Computed values

| Crystal | Symmetry | System | Functional | Result |
|---|---|---|---|---|
| FeNi5As | P4/mmm | P = 5 GPa | DFT (PBEsol) | change in cell volume -2.397 % |
| BaPO3 | Fm-3m | - | hybrid DFT (HSE06) | E_f -1.95 eV per atom |